DFT results

| compound | symmetry | functional | remark | ΔE_mix vs. R3̄c LaGaO₃ and R3̄c YGaO₃ [meV atom⁻¹] |
|---|---|---|---|---|
| LaYGa₂O₆ | R32 | LDA | doubtful: the cell and its end members may not have kept one structure | 12.96 |